Calculated properties

Compound & Space group & Functional & Formation energy [eV/atom] \\
\hline
Zr7N8 & P-1 & DFT-r2SCAN & -1.89 \\
monoclinic Ti5NbC3 & #12 & DFT-r2SCAN & -0.71 \\
orthorhombic Ca2ScO3 & #71 & DFT-r2SCAN & -3.13 \\
tetragonal ordered Mg0.5Hg0.5SnP2 & #82 & DFT-r2SCAN & -0.21 \\